LiAg2BiCl6 (R3) by PBEsol -> E_f -0.95 eV atom⁻¹